DFT results

formula & case & theory & remark & result \\
\hline
isolated slab with 4 metal-atom layers built from bulk ferroelectric Pca21 HfO$_2$ in the (100) orientation & polar axis c, bare & r2SCAN+rVV10 & the same calculation in HSE06 missed its lab check; the k-mesh can miss a band edge & ionization energy (IE) from the bulk VBM to the mean vacuum level of the two faces 7.94 eV \\
freestanding ZrO$_2$ membrane with (001) faces and 6 cation layers, derived from the monoclinic P21/c polymorph & with 2 × (O replaced by 2 F) on each face per 27 Å² cell & one-shot HSE06 on r2SCAN+rVV10 orbitals and geometries & not checked against measurements; the k-mesh can miss a band edge & IP (average of both sides) 10.17 eV; EA (average of both surfaces) 4.67 eV; calculated band gap (counting any surface states) 5.50 eV \\